DFT results

- NbS2 (space group P-6m2), sheet, 1 layer: vdW-DF-C09 density of states within about 0.2 eV of the Fermi level 0.905 states/eV per atom
- Fe4Al3, thin (001)-oriented layer, roughly 10 Å in thickness, a {100} face of the cubic parent, outermost aluminum substituted with silicon: HISS (remark: doubtful) work function 4.74 eV
- CdHg2S3 (space group I-4m2): HSE06 calculated widest gap near the Fermi level 0.908 eV, calculated gap between filled and empty levels 0.908 eV
- Nb5AlSn2 (space group I4/mcm): r2SCAN formation energy -0.29 eV per atom
- Nb2Fe3Co (space group P63/mmc), Cu substituting for Fe, 1 in 18: r2SCAN substitution energy 0.45 eV
- Rb2OsO4(101) surface (space group I-42m), 15.2-Å-thick slab: HSE06 ionization energy 4.54 eV
- YAgS2(11-20) surface (space group P3m1), 8.0-Å-thick slab: r2SCAN+D3(BJ)-ATM ionization energy 5.43 eV
- BaMnWO6 (space group P312), He_i (q = 0) defect, 27 atoms per supercell: HSE06 largest shift of a host atom 0.057 Å